First-principles data

Calculations on a v_H[0] center in HCdOCl (P6_3mc) (32-atom supercell) with GGA-PBEsol yield a mean outward shift of the defect site's first shell of neighbours of 0.095 Å and a largest shift of a host atom of 0.095 Å.
With GGA-PBEsol, we obtain for a v_Zr[0] center in ordered Hf0.5Zr0.5O2 (P-4m2) (24-atom supercell) a mean outward shift of the defect site's first shell of neighbours of 0.057 Å and a largest shift of a host atom of 0.290 Å.
Calculations on a v_Ge[0] center in Ge2N2O (Cmc2_1) (30-atom supercell) with GGA-PBE yield a mean outward shift of the defect site's first shell of neighbours of 0.037 Å and a largest shift of a host atom of 0.236 Å.
Calculations on a v_Co[0] center in Co3NiSi8 (Pm-3m) (24-atom supercell) with GGA-PBE yield a mean outward shift of the defect site's first shell of neighbours of -0.035 Å and a largest shift of a host atom of 0.036 Å.